Simulation summary

trivanadium heptaoxide (V₃O₇) (P6₃/m) by r2SCAN+U (remark: the magnetic order is undecided) -> magnetic moment per atom 0.10 μB per atom